At the SevenNet-0+D3(BJ) (machine-learned potential) level, substitutional calcium on the strontium site (CaSr) in strontiofluorite (SrF2) (1 in every 8 substituted) shows a substitution energy of 0.19 eV.